Q: What does RPBE at r²SCAN's lattice give for the complex formed by a Si-on-Hf antisite and a Si-on-Hf antisite (Si_Hf–Si_Hf) in hafnon (HfSiO4) (C1 geometry, q = +2) (remark: further local modes may be missing)?
A: The mean distance from Si to 2 O neighbours (for the other of the defect's two Si) is 1.611 Å and the mean distance from Si to 3 O neighbours (for one of the defect's two Si) is 1.628 Å.

Q: What does rev-vdW-DF2 give for adsorbed CH3O on Al-terminated NiAl(100)?
A: The shortest bond from adsorbate O to surface Al is 1.91 Å, the C-H bond length within the adsorbate is 1.10 Å and the C-O bond length within the adsorbate is 1.44 Å.

Task: estimate the rev-vdW-DF2//r²SCAN+rVV10 result for the etch step (*O)SiF3 + HF(g) → *OH + SiF4(g) (HF breaking the last Si-O back bond, with a neighbouring group of the surface as the proton's relay; once the site has reacted with 2 HF) on amorphous SiO2 with 1.4 free OH per nm² (at the Si that starts bonded to F at 1.56, F at 1.57, F at 1.58 and O at 1.59 Å, whose 1.59 Å bond breaks, 1.45 nm² cell) (remark: r2SCAN+rVV10 missed its lab check on barriers; a higher saddle may lie on the way; one patch of a glass that a learned potential made; one site of one small amorphous model; the saddle covers only a later part of the step; the surface is metastable, as it has a lower form).
Answer: activation barrier (from the adsorbed state) 1.69 eV and transition-state energy (relative to the separated reactants) 1.27 eV

Task: estimate the r²SCAN result for a Zn atom (bonded to 5 O; 2.01 Å from the defect) at an O vacancy (charge +2; the missing O was bonded to 2 In, 1 Ga and 1 Zn; nearest metals In at 2.0 Å, Zn at 2.0 Å, In at 2.4 Å, Ga at 2.6 Å and Ga at 3.6 Å) in amorphous indium gallium zinc oxide with an atomic ratio of In:Ga:Zn = 2:3:1 (remark: such values missed their lab check; a learned potential made the glass).
Answer: quadrupole coupling C_Q of ⁶⁷Zn -16.6 MHz and field-gradient asymmetry η 0.72

Task: estimate the HSE06 ΔSCF on r²SCAN+rVV10 geometries result for a surface O atom (bonded to 2 H and Al; donating an H bond to O; 0.3 Å below the adsorbate-free surface's top heavy atom) beside intact adsorbed EtOH on OH-terminated α-Al2O3(0001) with terminal and bridging OH densities of 5.1 and 5.1 nm⁻², respectively (adsorption density 0.73 nm⁻²) (remark: a bond of the surface opens).
Answer: core-level O 1s binding energy (from the vacuum level of the adsorbate-free surface, calibrated to one measured line) 539.82 eV and core-level O 1s binding-energy shift (relative to the substrate's own line) 3.33 eV

Task: estimate the rev-vdW-DF2 result for the reaction Ir(cyclo[CCH2CH2CHCHCH2CH2CH])(EtCp)* → Ir(EtCp)* + cyclo[CCH2CH2CHCHCH2CH2CH]* on Ir(211) (remark: this method missed its lab check; an adsorbate's ring lies on the surface, and has nearly left its metal; the saddle has no imaginary mode on a rigid slab).
Answer: activation barrier from the adsorbed reactant 0.21 eV

Q: What does HSE06 ΔSCF on r²SCAN+rVV10 geometries give for a Cl atom (in AlCl2; bonded to Al) of the adsorbed product of the step O-H* + AlCl3 → O-AlCl2* + HCl on amorphous Ta2O5 with 4.7 OH per nm² (coverage 0.79 per nm²) (remark: its lab check passed, but had no case like this; one small patch, and a learned potential made the glass; the surface is metastable, as it has a lower form; the product may have lower forms)?
A: The core-level Cl 2p3/2 binding energy (from the vacuum level of the adsorbate-free surface, calibrated to one measured line) is 202.93 eV.

Q: What does optB88-vdW//rev-vdW-DF2 give for the elementary step N2O* → N2* + O* on N(CH3)2-covered Mo(110) with 4.5 preadsorbed N(CH3)2 per nm² (A = 1.12 nm²) (remark: the same calculation in rev-vdW-DF2 missed its lab check on clean surfaces' barriers; an adsorbed state may be short-lived; it may split as it lands; the barrier may be far too high, as the path may not begin at the reactant's lowest pose; the barrier may be far too high, as the top wasn't joined to the reactant; no saddle, as the path falls straight to the products)?
A: The energy of the proposed path's top above the adsorbed reactant is 0.28 eV.

Task: estimate the HSE result for Sb incorporated on the As sublattice (Sb_As) in luzonite Ga3AlAs4 (alloy with ordered site occupancies).
Answer: only stable charge 0.00 e

Q: What does r²SCAN give for an O atom (bonded to 3 In and 1 Ga; 3.11 Å from the defect) at interstitial H (charge +1; as a hydroxyl; nearest metals Ga at 2.5 Å, In at 2.6 Å, Ga at 2.6 Å, In at 2.7 Å and In at 2.9 Å) in a-InGaO (In:Ga = 1:2) (remark: such values missed their lab check; a learned potential made the glass)?
A: The quadrupole coupling C_Q of ¹⁷O is 1.41 MHz and the field-gradient asymmetry η is 0.64.

Task: estimate the DD-r²SCAN result for Ag on Si's site in zinc-blende SiGe (F-43m) (an ordered alloy, net spin 1 μB at charge 0 and 2 μB at charge -1) (remark: the spin is unsure; such values missed their lab check).
Answer: relaxation energy (charge 0, from the geometry of charge -1) 0.08 eV, Huang Rhys factor (charge 0, from the geometry of charge -1) 5.3, effective phonon energy (charge 0, along the 0/-1 configuration coordinate) 15 meV, relaxation energy (charge -1, from the geometry of charge 0) 0.08 eV, Huang Rhys factor (charge -1, from the geometry of charge 0) 4.8 and effective phonon energy (charge -1, along the 0/-1 configuration coordinate) 16 meV

Task: estimate the ωB97X-D3(BJ) result for the gas-phase abstraction Ru(C2H5)Cp(CO)2 + F → Ru(CH3CH)Cp(CO)2 + HF.
Answer: C-H distance (reacting bond in the first reactant) 1.10 Å, C-H Mayer bond order (reacting bond in the first reactant) 0.95, Hirshfeld charge on the Ru in the first reactant 0.33 e and Hirshfeld charge on the C at the reaction site in the first reactant -0.20 e

Task: estimate the HSE result for N on O's site near the interface of amorphous HfO2 on amorphous In3GaZn2O8 (6.4 Å into the amorphous In3GaZn2O8 from interface 1, at a site bonded to 1 Ga + 2 In + 1 Zn) (remark: one site in one model; the glass itself may hold the carrier; includes a wider rearrangement of the stack; not converged with the cell's size; its depth differs with its charge; this method missed its lab check).
Answer: transition level above valence band of amorphous In3GaZn2O8 (+4/+2) 1.34 eV, transition level below conduction band of amorphous In3GaZn2O8 (+4/+2) 0.92 eV, transition level above valence band of amorphous HfO2 (+4/+2) 1.50 eV and transition level below conduction band of amorphous HfO2 (+4/+2) 4.05 eV

Q: What does ωB97M-V with measured sublimation enthalpies give for the reaction Co(iPr-amd)2(g) + 24 H2O(g) → Co(s) + 12 CO2(g) + 4 HCN(g) + 39 H2(g) (iPr-amd: N,N'-diisopropylacetamidinate) (remark: this method missed its lab check)?
A: The reaction enthalpy at 298 K is 19.26 eV.

Q: What does harmonic transition-state theory on optB88-vdW//rev-vdW-DF2 give for the elementary step CoCl2* → CoCl* + Cl* on CoAl(110) (Al/Co termination, C2H5 precoverage 5.5 nm⁻²) (A = 0.91 nm²) (remark: the same calculation in rev-vdW-DF2 missed its lab check on clean surfaces' barriers; the layer rearranges into a higher form than its reference, and a lower one may exist; the saddle has no imaginary mode on a rigid slab; the search may have missed a lower arrangement of the layer)?
A: The log10 of the forward rate constant in s⁻¹ (200 °C) is 12.2, the log10 of the forward rate constant in s⁻¹ (300 °C) is 12.2 and the log10 of the forward rate constant in s⁻¹ (400 °C) is 12.3.

Q: What does ωB97X-D3(BJ) give for the gas-phase protolysis Ni(tmeda)Cl2 + H2O2 → Ni(tmeda)(OOH)Cl + HCl (tmeda: tetramethylethylenediamine)?
A: The reaction entropy at 298 K and 1 bar is -17.0 J/(mol K) and the zero-point contribution to the reaction enthalpy is -11.1 kJ/mol.